Ti₅C₄ (space group #87) / MACE-MPA-0 (machine-learned potential) / C44: 143.5 GPa / Poisson's ratio (Voigt–Reuss–Hill average): 0.222 / v_L (polycrystal): 9.678 km s⁻¹ / aggregate shear-wave velocity V_S: 5.788 km s⁻¹ / Debye temperature (elastic): 849.9 K